- monoclinic PbCaSr2S4 (#10): mBEEF ΔEf -1.94 eV atom⁻¹
- Na2PtS2 (Cmc21): HSE06 computed Eg (direct) 2.815 eV
- K2AgI2Br (Immm), on the lattice of K2NaI2Br: r2SCAN average nearest-neighbor distance 3.172 Å, mean distance between the silver site and the 6 closest atoms 3.218 Å
- LaAgSi (I41md): LDA mean atomic volume 22.6 Å³ per atom
- tetragonal Zn2MgSe3 (#119), -3% biaxial strain in the (001) plane: RS-DDH computed energy band gap 2.86 eV
- trigonal In2Sn2STe4 (#164): r²SCAN+rVV10 softest optical mode frequency at q = 0 (negative if unstable) -50.70 1/cm
- hexagonal Al2Ni (#189): PBEsol mean atomic volume 13.2 Å³ per atom
- triclinic Ga7N3Sb2As2 (#1): LDA (remark: doubtful: it includes the strain energy of another functional's geometry) formation energy referenced to the R3 phases of Ga7N3As4 and Ga7N3Sb4 16.98 meV/atom
- triclinic AgYNa2I5Br (#1): HSE06 softest optical mode frequency at q = 0 (negative if unstable) 25.09 1/cm
- cubic In2LiIr (#225), on the lattice of IrRhIn2: BEEF-vdW density of states N(E) averaged over approximately EF ± 0.2 eV 0.375 states/eV per atom, avg. Fermi velocity vF 8.804 10⁵ m/s
- tetragonal Ag3Te2 (#99): HSE06 ΔEf -0.08 eV atom⁻¹
- orthorhombic Pt3NiCo2Fe2 (#69): EAM (force field) mean atomic volume 12.3 Å³ per atom
- tetragonal In2Y4O (#139): PBEsol mean atomic volume 24.3 Å³ per atom
- tetragonal ZnBaSi3 (#119): HSE06 ΔEf -0.15 eV atom⁻¹
- monoclinic ZnHgMg4O6 (#12): HSE06 mean distance between the mercury site and the 6 closest atoms 2.334 Å
- rhombohedral Zn3Pb2STe4 (#160): HSE06 ΔEf -0.45 eV atom⁻¹